Calculated properties

According to r2SCAN meta-GGA, the (1 0 0) surface of RhCeSi3 (I4mm) has a WF of 3.89 eV.
At the r²SCAN+rVV10 level, the (0001) surface of Sc6O (R-3) shows a WF of 3.82 eV.
At the r2SCAN meta-GGA level, the (10-11) surface of Pd6S (P-31c) shows a WF of 4.72 eV.
According to DFT (PBEsol), the (101) surface of Ni5GeP (P4/mmm) (no spin) has a WF of 4.39 eV.
At the r2SCAN meta-GGA level, the (0 0 1) surface of FeSbTe (P21/c) shows a WF of 4.67 eV.
At the r2SCAN meta-GGA level, the (1 0 0) surface of ditantalum silicide (Fddd) shows a WF of 4.34 eV.
According to r2SCAN meta-GGA, the (010) surface of Mn3FeGe2 (Ibam) has a WF of 4.14 eV.
According to r2SCAN meta-GGA, the (2 1 1) surface of NiCoZr (Imma) has a WF of 4.02 eV.
According to r2SCAN meta-GGA, the (1 2 1) surface of MoTiZr (Imma) has a WF of 3.77 eV.
According to r2SCAN meta-GGA, the (1 0 5) surface of InRu5Hf4 (P4/mmm) has a WF of 4.42 eV.
According to r2SCAN meta-GGA, the (21-31) surface of BaPt3Au2 (P6/mmm) has a WF of 4.28 eV.
At the r2SCAN meta-GGA level, the (112) surface of Ta3Ru4Cu (Pmmm) shows a WF of 4.77 eV.
According to r2SCAN meta-GGA, the (1 1 0) surface of Li2B (Cmcm) has a WF of 2.62 eV.
According to r²SCAN+rVV10, the (1 1 0) surface of CuRh2Ti (Fm-3m) has a WF of 4.78 eV.
At the r2SCAN meta-GGA level, the (1 1 0) surface of PbMgTh (I4/mmm) shows a WF of 3.61 eV.
According to r²SCAN+rVV10, the (1 0 0) surface of SnHf3 (P42/n) has a WF of 3.84 eV.
At the r2SCAN meta-GGA level, the (11-20) surface of Hf5Ge3B (P63/mcm) shows a WF of 4.36 eV.
According to r2SCAN meta-GGA, the (0 2 3) surface of Ir2Co13 (P-1) has a WF of 5.13 eV.
According to r2SCAN meta-GGA, the (1 0 0) surface of tetrapalladium sulfide (P-421c) has a WF of 5.11 eV.
At the r²SCAN+rVV10 level, the (1 0 0) surface of Ti2ZrO (Cmmm) shows a WF of 4.01 eV.
At the DFT (PBEsol) level, the (0 0 1) surface of HfSc5N4 (C2/m) shows a WF of 3.51 eV.
According to r²SCAN+rVV10, the (0 1 0) surface of SnTe5 (P2/m) has a WF of 4.56 eV.
According to r2SCAN meta-GGA, the (114) surface of Sc2TiPt3 (Immm) has a WF of 3.85 eV.
According to r2SCAN meta-GGA, the (1 1 4) surface of AlRuCe (Pnma) has a WF of 3.52 eV.
According to r²SCAN+rVV10, the (11-21) surface of BaCu2Zn3 (P6/mmm) has a WF of 2.77 eV.
According to r2SCAN meta-GGA, the (0 1 1) surface of TaSi (Immm) has a WF of 4.61 eV.
At the r2SCAN meta-GGA level, the (0 0 1) surface of ScLaSb (I4/mmm) shows a WF of 2.18 eV.
At the r2SCAN meta-GGA level, the (0 0 1) surface of Sc4Te4Se (C2/m) shows a WF of 4.36 eV.
At the r2SCAN meta-GGA level, the (021) surface of HfTi2N (Cmmm) shows a WF of 3.49 eV.
At the r2SCAN meta-GGA level, the (0001) surface of AlIrMg2 (P63/mmc) shows a WF of 3.13 eV.
According to r2SCAN meta-GGA, the (3 1 1) surface of cubic Laves phase Pt2Sr has a WF of 3.28 eV.
According to r2SCAN meta-GGA, the (111) surface of PrNiSi2 (Cmcm) (no spin) has a WF of 3.92 eV.